r2SCAN ΔSCF on r2SCAN+rVV10 geometries gives a surface Ru atom (bonded to 6 Al and 4 Ru, and to C and Al of the adsorbate; 0.2 Å above the adsorbate-free surface's top heavy atom; one of 2 alike) beside intact adsorbed AlMe3 on bare RuAl(110) (coverage 1.00 per nm²) (remark: its lab check passed, but had no case like this) a Ru 3d5/2 BE shift from the substrate signal of 0.25 eV, a ΔBE_initial(Ru 3d5/2) vs. substrate peak of 0.27 eV and a Ru 3d5/2 core-level shift from the substrate line (final-state part only) of -0.02 eV.